Calculations on tetragonal Mo4N3 (No. 139) with DFT-PBEsol yield an average volume per atom of 10.8 Å3/atom.